Computed values

GeSbV in #107, constrained to the VGeAs lattice
functional: DFT-r2SCAN
remark: without LO-TO splitting
highest Γ-point phonon frequency: 300 1/cm

ordered Cd$_{0.8}$Hg$_{0.2}$Se$_{0.2}$Te$_{0.8}$ in #82, ε_[110] = +2.4%, uniaxial
functional: DFT-HSE06
remark: without LO-TO splitting
highest Γ-point phonon frequency: 168 1/cm

AgMgScTe$_{3}$ in #8
functional: HSE03
remark: without LO-TO splitting
highest Γ-point phonon frequency: 256 1/cm

Ga$_{2}$InSi in #47
functional: DFT-PBEsol
remark: without LO-TO splitting
highest Γ-point phonon frequency: 201 1/cm